Simulation summary

tetragonal Ag1 Ga4 Ir3 La2 in P-4m2, no. 115 by r2SCAN → shortest Ir–Ga bond length 2.49 angstrom, shortest Ag–Ga bond length 2.55 angstrom, shortest La–Ir bond length 3.28 angstrom
monoclinic Mn1 Nb1 Ti3 in C2/m, no. 12 by r2SCAN → shortest Ti–Mn bond length 2.49 angstrom, shortest Ti–Nb bond length 2.85 angstrom
trigonal In4 Mg1 S7 in P-3m1, no. 164 by r2SCAN+rVV10 → shortest In–S bond length 2.51 angstrom, shortest Mg–S bond length 2.63 angstrom
orthorhombic Ni3 Rh3 Zr2 in Pmmm, no. 47 by r2SCAN → smallest nickel–nickel separation d_min 2.66 angstrom, shortest Ni–Rh bond length 2.68 angstrom, shortest Zr–Rh bond length 2.69 angstrom
YSc6Hf2 in P-6m2 by r2SCAN → smallest scandium–scandium separation d_min 3.08 angstrom, shortest Sc–Hf bond length 3.11 angstrom, smallest yttrium–yttrium separation d_min 3.30 angstrom
Y6Pt2Te3Se in C2/m by r2SCAN+rVV10 → shortest Y–Pt bond length 2.81 angstrom, shortest Y–Se bond length 2.94 angstrom, shortest Y–Te bond length 3.07 angstrom
rhombohedral La1 Na3 S3 in R-3, no. 148 by r2SCAN+rVV10 → shortest Na–S bond length 2.71 angstrom, shortest La–S bond length 2.89 angstrom
hexagonal Mg5 Pd1 in P-62m, no. 189 by r2SCAN → smallest magnesium–magnesium separation d_min 2.87 angstrom, shortest Mg–Pd bond length 2.93 angstrom
tetragonal Cl12 Cs4 Mn1 Sb1 in P4/mmm, no. 123 by r2SCAN+U+rVV10 → shortest Mn–Cl bond length 2.31 angstrom, shortest Sb–Cl bond length 2.39 angstrom, shortest Cs–Cl bond length 3.44 angstrom
orthorhombic Au3 Ga5 Sr1 in Cmcm, no. 63 by r2SCAN → shortest Au–Ga bond length 2.50 angstrom, smallest gallium–gallium separation d_min 2.64 angstrom, shortest Sr–Au bond length 3.42 angstrom
monoclinic La3 Pd2 Y2 in C2/m, no. 12 by r2SCAN → shortest Y–Pd bond length 2.85 angstrom, shortest La–Pd bond length 2.94 angstrom
cubic Al1 Mg1 Pt1 Rh1 in F-43m, no. 216 by r2SCAN → shortest Mg–Pt bond length 2.64 angstrom, shortest Mg–Rh bond length 2.64 angstrom, shortest Rh–Al bond length 2.64 angstrom